Computed values

CdCu2S4Ti (#7); r²SCAN; E_form -0.86 eV/atom